{"compound": "N₄S₅", "space_group": "P2₁", "method": "DD-RSH-CAM", "calculated band-gap energy [eV]": 2.3}
{"compound": "In4P3As", "space_group": "Pmm2", "method": "DFT-r2SCAN", "remark": "without LO-TO splitting", "highest optical phonon frequency at Γ [1/cm]": 331}
{"compound": "Y₂Ni₂Ga", "space_group": "Immm", "system": "under biaxial strain of -1.5% in the (001) plane", "method": "DFT-r2SCAN", "lattice parameter a [angstrom]": 4.108, "unit cell dimension b [angstrom]": 5.245, "lattice parameter c [angstrom]": 8.422, "crystallographic density D_x [g/cm³]": 6.679, "mean nearest-neighbour distance [angstrom]": 2.638, "minimum first-shell distance around Ni [angstrom]": 2.466}
{"compound": "Pt₅Ga", "space_group": "Cmmm", "method": "HSE12s", "D(E) averaged from about 0.2 eV below to about 0.2 eV above E_F [states/eV per atom]": 0.590}
{"compound": "In₂GaAlAs₄", "space_group": "I4̄", "method": "DFT-r2SCAN", "remark": "without LO-TO splitting", "highest optical phonon frequency at Γ [1/cm]": 351}
{"compound": "MgPdZn2", "space_group": "P4/mmm", "method": "vdW-DF-cx", "D(E) averaged from about 0.2 eV below to about 0.2 eV above E_F [states/eV per atom]": 0.283, "mean Fermi speed [10⁵ m/s]": 11.21}
{"compound": "Ga4Al3As3Sb4", "space_group": "R3m", "method": "PET-OMAD-S (machine-learned potential)", "Hill-averaged shear modulus G_H [GPa]": 30.26, "Hill Young's modulus E_H [GPa]": 76.58, "elastic stiffness constant C11 [GPa]": 99.01, "elastic stiffness constant C12 [GPa]": 33.34, "elastic stiffness constant C13 [GPa]": 29.16, "elastic stiffness constant C33 [GPa]": 108.6}
{"compound": "Sc₂ZnAl", "space_group": "P4/mmm", "method": "DFT-HSE06", "lowest zone-centre optic mode frequency (negative when imaginary) [1/cm]": 154.1}
{"compound": "Li₂Pb", "space_group": "Cmcm", "method": "DFT-PBEsol", "calculated band-gap energy [eV]": 0.0}
{"compound": "Zr₂PtCuAl₄", "space_group": "Amm2", "method": "PET-MAD-S 1.6 (machine-learned potential)", "formation energy per atom [eV atom⁻¹]": -0.7}
{"compound": "Cu₂Ga₂Se₂TeS", "space_group": "C2", "method": "DFT-PBEsol", "K_0 [GPa]": 70}
{"compound": "LiGaS₂", "space_group": "I4̄2d", "method": "PET-MAD-S 1.6 (machine-learned potential)", "elastic stiffness constant C44 [GPa]": 35.40, "ν_VRH": 0.283, "v_L (polycrystal) [km s⁻¹]": 5.162, "polycrystalline transverse sound velocity [km s⁻¹]": 2.838, "Debye temperature from elastic constants [K]": 347.0}
{"compound": "Ag₂CuAsS₄", "space_group": "I4̄", "method": "DFT-HSE06", "V/N [Å³ per atom]": 21}
{"compound": "GeSi₃", "space_group": "Pmmn", "system": "under biaxial strain of +3% in the (001) plane", "method": "DFT-r2SCAN", "lattice parameter a [angstrom]": 4.000, "unit cell dimension b [angstrom]": 8.004, "lattice parameter c [angstrom]": 5.364, "crystallographic density D_x [g/cm³]": 3.034, "mean nearest-neighbour distance [angstrom]": 2.391, "minimum first-shell distance around Ge [angstrom]": 2.425}
{"compound": "InAl₂N₃", "space_group": "P3m1", "system": "+1% strain applied along the [0001] axis", "method": "PET-OMat-S (machine-learned potential)", "Tr(κ_L)/3 at 300 K [W/m-K]": 69.62, "κ_L (⊥ c, 300 K) [W/m-K]": 83.99, "c-axis lattice thermal conductivity at 300 K [W/m-K]": 40.88, "average lattice thermal conductivity of the isotopically pure crystal at 300 K [W/m-K]": 70.06}
{"compound": "beta-MoB", "method": "WC", "D(E) averaged from about 0.2 eV below to about 0.2 eV above E_F [states/eV per atom]": 0.455, "mean Fermi speed [10⁵ m/s]": 5.793}
{"compound": "Ga₅AlP₆", "space_group": "Pmm2", "method": "TASK", "calculated band-gap energy [eV]": 2.4}
{"compound": "Y2Pt3Si", "space_group": "R-3m", "system": "on the lattice of Y2Rh3Si", "method": "DFT-r2SCAN", "electron-phonon resistivity at 300 K [μΩ cm]": 20}
{"compound": "PtCuAsS₂", "space_group": "Cmc2₁", "method": "HISS", "remark": "doubtful", "calculated band-gap energy [eV]": 1.0}
{"compound": "Sc₆As₂PSe₃", "space_group": "C2/m", "method": "OFR2", "V/N [Å³ per atom]": 20}
{"compound": "CdNiC₂O₆", "space_group": "R3̄", "system": "under biaxial strain of +1% in the (0001) plane", "method": "DFT-HSE06", "net magnetization [Bohr magnetons per atom]": 0.2}
{"compound": "CdHgS2", "space_group": "I-42d", "method": "DFT-HSE06", "calculated min. direct gap [eV]": 1.243}
{"compound": "hexagonal CsMgCl3", "space_group": "P63/mmc", "method": "DFT-r2SCAN", "remark": "without LO-TO splitting", "highest optical phonon frequency at Γ [1/cm]": 382}
{"compound": "InAlPAs", "space_group": "R3m", "system": "+2% biaxial strain in the (0001) plane", "method": "DFT-HSE06", "calculated band-gap energy [eV]": 1.8}
{"compound": "InGaAlN₃", "space_group": "P3m1", "system": "under biaxial strain of -3% in the (112̄0) plane", "method": "SCAN+rVV10", "V/N [Å³ per atom]": 12}
{"compound": "ZrIrBi", "space_group": "F-43m", "method": "PET-OMAD-S (machine-learned potential)", "K_0 [GPa]": 132}
{"compound": "Zr2Ge", "space_group": "I4/mcm", "method": "DFT-r2SCAN", "D(E) averaged from about 0.4 eV below to about 0.4 eV above E_F [states/eV per atom]": 0.486, "highest phonon frequency at q = 0 for the cell used in the calculation [1/cm]": 255.1}
{"compound": "Tl₂TiBr₆", "space_group": "C2/m", "method": "DFT (LDA)", "calculated band-gap energy [eV]": 1.4}
{"compound": "CaLaPt4", "space_group": "Immm", "method": "HISS", "calculated band-gap energy [eV]": 0.0}
{"compound": "MgGa2O4", "space_group": "Cmcm", "method": "TASK", "remark": "doubtful", "hole effective mass (harmonic mean over directions) [m0]": 1.602}
{"compound": "Ge₂Sn₄SiC", "space_group": "Amm2", "system": "+1.6% strain applied along the [100] axis", "method": "DFT-HSE06", "D(E) averaged from about 0.2 eV below to about 0.2 eV above E_F [states/eV per atom]": 0.116, "strain-induced change in total energy [meV per atom]": 1.432, "σ_uniaxial (tensile > 0) [GPa]": 1.186}
{"compound": "Zr₂AuB₂", "space_group": "Cmmm", "method": "DFT-PBEsol", "formation energy per atom [eV atom⁻¹]": -0.8}